CsAgHfTe<sub>3</sub> in P2<sub>1</sub>/m, niobium atom occupying a hafnium lattice site (Nb<sub>Hf</sub>) by HSE06 → transition level ε(-/0) measured from the VBM 0.63 eV, transition level ε(-/0) measured down from the CBM 0.14 eV
C<sub>18</sub>H<sub>12</sub>Br<sub>2</sub>S<sub>4</sub> in P2<sub>1</sub>/c by r2SCAN+rVV10 shifted to the HSE06 gap → ideal solar cell efficiency η (thickness L = 0.5 μm, direct absorption) 8.3 %
Tl<sub>3</sub>AgI<sub>5</sub> in P-62c by r2SCAN+rVV10 shifted to the HSE06 gap → α<sub>direct</sub> at λ = 589 nm 26 per μm
Nb2NiSe2S4 in C2/m by HSE06+SOC → thermopower S at 300 K (undoped, direction of second-highest electrical conductivity) 2 μV K⁻¹, thermopower S at 900 K (undoped, direction of second-highest electrical conductivity) -3 μV K⁻¹
wurtzite InAs in P63mc, As vacancy by HSE06 → transition level ε(0/+) measured from the VBM 0.47 eV, transition level ε(0/+) measured down from the CBM 0.00 eV
monoclinic LaTaO4 in P21/c, interstitial Ta, in the growth that favours it most by r2SCAN with HSE06 band edges (remark: further charges may be stable) → defect formation energy at the valence band maximum (q = +1) 0.13 eV
V<sub>4</sub>WMn<sub>5</sub> in P4/mmm by r²SCAN (remark: may be wrong, to judge by measurements) → spin wave stiffness D 6350 meV Å², exchange stiffness A 48 pJ/m
PbZrS<sub>3</sub> in Pnma by HSE06+SOC → 900 K intrinsic carrier concentration 1e+15 cm⁻³
CaRuIrAs<sub>2</sub> in I-4m2 by r²SCAN → principal EFG component V<sub>zz</sub> at the Ru site 0.80 ×10²¹ V/m²
MnPtSnO<sub>6</sub> in P4<sub>2</sub>nm, T/K = 300 by r2SCAN+U → lattice thermal conductivity κ<sub>L</sub> of an individual 100 nm crystallite along the a axis 12 W/m-K, intragrain lattice thermal conductivity along b for a grain size of 100 nm 12 W/m-K, single-grain lattice thermal conductivity κ<sub>l</sub> (c axis, 100 nm grain) 12 W/m-K
YbCuSb<sub>2</sub> in P4/nmm by r²SCAN → spectral width of the hyperbolic regime 0.00 eV
PuNF in P4/nmm by r²SCAN → average partial charge on plutonium by Bader partitioning 2.25 e, average partial charge on nitrogen by Bader partitioning -1.43 e, average partial charge on fluorine by Bader partitioning -0.81 e